Computed values

When VAu3 [No. 123] is calculated with DFT (LDA), the calculated band gap is 0.00 eV.

When CsCu2I3 [No. 63] is calculated with DFT-PBE, the density is 4.74 g/cm³, the energy above competing phases is 5 meV/atom and the cohesive energy is 2.58 eV/atom. When it is measured, the density is 5.01 g/cm³ (single crystal).

When ZrGa4 [No. 65] is calculated with DFT-PBE, the volume is 17.8 Å³ per atom.

We ran DFT-r2SCAN on LiPdS [Cmme] and found that its energy of formation is -0.74 eV per atom.